DFT results

## C₄O₂S₄ in P2₁/c, no. 14, at 1.5 GPa
HSE06+D3 results
calculated VBM–CBM gap: 3.43 eV